DFT results

We ran r2SCAN-D4/SMD//B3LYP-D4 with no outer waters on the aqueous half-reaction [CrOF4(OH)]⁻ + 3 H⁺ + 3 e⁻ ⇌ [CrF4(H2O)2]⁻ (remark: the same calculation in ωB97M-V/SMD missed its lab check; the method's mean absolute error on like measurements is 0.26 V) and found that its standard electrode potential relative to the standard hydrogen electrode (SHE) is 1.48 V.

When the gas-phase dissociation RhH(CO)⁺ → Rh(CO)⁺ + H is calculated with ωB97M-V//ωB97X-D3(BJ) (remark: not checked against measurements; unsure, as CCSD(T) disagrees), the fragmentation energy at 0 K is 2.34 eV.

When the zinc interstitial (Zn$_{i}$) in 1T-HfS$_{2}$ (P$\bar{3}$m1) is calculated with DD-RSH-CAM (remark: a further charge may be stable; a lower state may be missing; this method missed its lab check), the highest stable charge state is 2 e and the lowest charge state that is stable is 0.00 e.

We ran transition-state theory on r2SCAN+rVV10 on tricarbonyl(trimethylenemethane)ruthenium adsorbed on a full inhibitor layer of butanethiol (bound by BuSH → C4H9* + S* + ½ H2; 2.7 per nm²), less one molecule per cell, on bare W(110) (1.48 nm² cell) (remark: not checked against measurements; the inhibitors move aside, over an unknown barrier; with estimated vibrations) and found that its Arrhenius desorption activation energy of the intact molecule at 250 °C is 4.19 eV, its log10 A (s⁻¹), molecular desorption, 250 °C is 20.2, its log10 of the first-order rate constant for molecular desorption in s⁻¹ at 150 °C is -29.7, its log10 of the first-order rate constant for molecular desorption in s⁻¹ at 250 °C is -20.2 and its log10 of the first-order rate constant for molecular desorption in s⁻¹ at 350 °C is -13.7.